Q: What does r2SCAN+rVV10 give for glassy silicon aluminum oxynitride (Al/(Si+Al) = 0.08, N/(N+O) = 0.25) (remark: a learned potential made the glass)?
A: The density ρ is 2.572 g/cm^3, the Young's modulus of elasticity is 114 GPa, the average cation CN is 3.99, the mean bond distance is 1.669 Å and the per-atom formation energy is -2.41 eV per atom.

Task: estimate the r2SCAN result for glassy silicon yttrium oxynitride (Y/(Si+Y) = 0.25, N/(N+O) = 0.4) (remark: a learned potential made the glass).
Answer: static dielectric constant 8.89

Task: estimate the r2SCAN result for glassy La0.65Si0.22Al0.13O1.61 (remark: a learned potential made the glass).
Answer: ΔE_form -3.471 eV per atom

Q: What does r2SCAN give for glassy Hf0.54Al0.36Y0.1O1.77 (remark: a learned potential made the glass)?
A: The static dielectric constant is 16.1.

Task: estimate the r2SCAN+rVV10 result for glassy Zn0.64Si0.3In0.06O1.33 (remark: a learned potential made the glass).
Answer: density ρ 4.511 g/cm^3, Young's modulus of elasticity 86.2 GPa, average cation CN 4.23, mean bond distance 1.900 Å and per-atom formation energy -2.12 eV per atom

Task: estimate the r2SCAN with HSE06's shift result for glassy Ge0.5Si0.11S0.39 (remark: a learned potential made the glass; this method failed a lab check: Tauc gap, between like materials).
Answer: theoretical optical band gap E_g from the Tauc plot 0.897 eV

Q: What does r2SCAN give for glassy Si0.5B0.44Li0.06O1.69 (remark: a learned potential made the glass)?
A: The static dielectric constant is 3.86.

Task: estimate the r2SCAN+D3 result for glassy Ge0.18Si0.14As0.27S0.41 (remark: a learned potential made the glass).
Answer: ΔE_form -0.241 eV per atom

Task: estimate the r2SCAN+rVV10 result for amorphous Sb50As20S21Te9 (remark: a learned potential made the glass).
Answer: density ρ 5.284 g/cm^3, Young's modulus of elasticity 27.0 GPa, average CN 2.81, mean bond distance 2.687 Å and per-atom formation energy 0.0112 eV per atom

Q: What does r2SCAN+D3 give for amorphous Si20Ge5S75 (remark: a learned potential made the glass)?
A: The ΔE_form is -0.424 eV per atom.

Q: What does r2SCAN give for glassy Al0.405Si0.335La0.26O1.667 (remark: a learned potential made the glass)?
A: The ΔE_form is -3.234 eV per atom.

Q: What does r2SCAN with HSE06's shift give for amorphous Si52B30Ca10La8 oxide (remark: a learned potential made the glass)?
A: The theoretical optical band gap E_g from the Tauc plot is 6.71 eV and the real part of the refractive index at 633 nm is 1.551.

Q: What does r2SCAN+D3 give for glassy Ge0.18Si0.15S0.67 (remark: a learned potential made the glass)?
A: The ΔE_form is -0.436 eV per atom.

Task: estimate the r2SCAN+rVV10 result for amorphous Ge20Ag10Te40Se30 (remark: a learned potential made the glass).
Answer: density ρ 5.444 g/cm^3, Young's modulus of elasticity 23.5 GPa, average CN 3.02, mean bond distance 2.639 Å and per-atom formation energy -0.0260 eV per atom

Q: What does r2SCAN give for glassy tantalum silicon lanthanum oxynitride (Si/(Ta+Si+La) = 0.35, La/(Ta+Si+La) = 0.2, N/(N+O) = 0.16) (remark: a learned potential made the glass)?
A: The ΔE_form is -2.758 eV per atom.

Q: What does r2SCAN with HSE06's shift give for glassy Ge0.05P0.14Te0.45S0.36 (remark: a learned potential made the glass)?
A: The real part of the refractive index at 1550 nm is 3.556.

Q: What does r2SCAN give for melt-quenched amorphous Ni0.79W0.11P0.1 (remark: a learned potential made the glass)?
A: The density ρ is 10.30 g/cm^3, the average CN is 12.0, the mean bond distance is 2.498 Å and the per-atom formation energy is -0.0587 eV per atom.

Task: estimate the r2SCAN with HSE06's shift result for glassy Ge0.34Te0.26S0.4 (remark: a learned potential made the glass; this method failed a lab check: Tauc gap, between like materials).
Answer: theoretical optical band gap E_g from the Tauc plot 1.06 eV

Task: estimate the r2SCAN result for melt-quenched amorphous Ca0.68Zr0.2Zn0.12 (remark: a learned potential made the glass).
Answer: density ρ 2.524 g/cm^3, average CN 12.1, mean bond distance 3.650 Å and per-atom formation energy 0.0813 eV per atom

Task: estimate the r2SCAN result for glassy Si0.79Ge0.21O2 (remark: a learned potential made the glass).
Answer: static dielectric constant 4.20

Q: What does r2SCAN+rVV10 give for glassy hafnium lutetium oxynitride (Lu/(Hf+Lu) = 0.4, N/(N+O) = 0.5) (remark: a learned potential made the glass)?
A: The density ρ is 9.797 g/cm^3, the Young's modulus of elasticity is 144 GPa, the average cation CN is 5.61, the mean bond distance is 2.177 Å and the per-atom formation energy is -2.70 eV per atom.

Task: estimate the r2SCAN with HSE06's shift result for amorphous Ge26Se50Te24 (remark: a learned potential made the glass; this method failed a lab check: Tauc gap, between like materials).
Answer: theoretical optical band gap E_g from the Tauc plot 1.26 eV

Q: What does a learned potential give for amorphous Al50Si18Y18Ta14 oxide?
A: The density ρ is 4.156 g/cm^3, the atomic density (N) is 78.04 atoms/nm³ and the average cation coordination is 4.931.

Task: estimate the r2SCAN with HSE06's shift result for glassy Ta0.86Si0.14O2.43 (remark: a learned potential made the glass).
Answer: theoretical optical band gap E_g from the Tauc plot 4.67 eV and real part of the refractive index at 633 nm 2.015